AlIn$_{7}$P$_{2}$Sb$_{6}$ [Pm] was studied in r²SCAN, where its E$_{f}$ equals -0.22 eV per atom.
Within HSE, InSnO$_{3}$ [P$\bar{3}$1m] is found to have an E$_{f}$ of -1.47 eV per atom.
Mg$_{2}$CdHg$_{5}$S$_{8}$ [I$\bar{4}$2m] was studied in LAK (remark: doubtful: it includes the strain energy of another functional's geometry), where its E$_{f}$ equals -0.57 eV per atom.
TiV4Cr [C2/m] was studied in HSE (remark: doubtful: it includes the strain energy of another functional's geometry), where its E$_{f}$ equals 0.21 eV per atom.
Nb$_{2}$MoW$_{5}$ [Immm] was studied in MACE-MPA-0 (machine-learned potential), where its E$_{f}$ equals -0.05 eV per atom.
Within HSE, Ag$_{3}$AlGa$_{2}$S$_{6}$ [P31m] is found to have an E$_{f}$ of -0.58 eV per atom.
Within MACE-MPA-0 (machine-learned potential), LiCdInSe$_{3}$ [Cm] is found to have an E$_{f}$ of -0.80 eV per atom.
B20 PtAl [P2$_{1}$3] was studied in r²SCAN, where its E$_{f}$ equals -1.11 eV per atom. As measured, it has a formation enthalpy of -47.95 kcal/mol (298 K).